First-principles data

r²SCAN+rVV10 run on Ru_6 cluster on α-cristobalite SiO2(101) (4.9 NH2/nm²), lowest-energy structure found, unreacted with the surface (remark: this method missed its lab check; may include a change of the surface itself; an atom lies within the surface; includes the cost of raising sunken adatoms to the surface; includes a change of depth between the clusters; the program warned about an electronic state; the surface is metastable, as it has a lower form) finished: adatom detachment energy (one atom, final state an isolated adatom) = 2.78 eV
RPBE run on Fe4 cluster on Ti(0001), lowest-energy structure found, unreacted with the surface (remark: the same calculation in r2SCAN+rVV10 missed its lab check; rests on an intact structure that is metastable against reacting with the surface; the slab's magnetism may be an artefact; its magnetic state differs between methods) finished: adatom detachment energy (one atom, final state an isolated adatom) = 0.22 eV
DFT (PBEsol) run on adsorbed silver cluster of 4 atoms on single-layer MoSe2, lowest-energy structure found, unreacted with the surface (remark: the same calculation in r2SCAN+rVV10 missed its lab check; the program warned about an electronic state) finished: adatom detachment energy (one atom, final state an isolated adatom) = 1.34 eV
DFT (PBEsol) run on a 3-atom Al cluster on β-Si3N4(10-10) with 4.5 NH2 and 4.5 NH per nm², lowest form found, unreacted with the surface (remark: the same calculation in r2SCAN+rVV10 missed its lab check; may include a change of the surface itself; an atom lies within the surface; the flat form isn't level) finished: adatom detachment energy (one atom, final state an isolated adatom) = 1.90 eV